DFT results

formula, space group, case, method, remark, ⁹¹Zr hyperfine interaction tensor eigenvalue closest to zero [MHz], ⁹¹Zr hyperfine interaction tensor eigenvalue of second-largest magnitude [MHz], ⁹¹Zr principal hyperfine coupling constant of largest magnitude [MHz]
HfZrO4, Pc, "Y_Zr-Al_Hf complex, polar orthorhombic phase, Hf and Zr in alternate (001) planes, charge -1, spin 1/2, about C1 symmetry, nucleus: Zr with 7 O at 2.00 to 2.31 Å, 3.2 Å from the atom with the most spin", HSE06 hybrid DFT, this charge is never the stable one; the isotropic part is numerically unsure by about 3 MHz; the isotropic part lacks core polarization, 1.47, 1.67, 1.73
baddeleyite (ZrO2), -, "Ge_Zr-C_O complex, charge -1, spin 1/2, on the O site with 4 Zr at a mean 2.21 Å, about C1 symmetry, nucleus: Zr with 6 O at 2.02 to 2.34 Å and 1 C at 2.32 Å, 2.32 Å from the atom with the most spin", HSE06 hybrid DFT, this charge is never the stable one; the isotropic part is numerically unsure by about 3 MHz; the isotropic part lacks core polarization, -9.05, -11.1, -21.6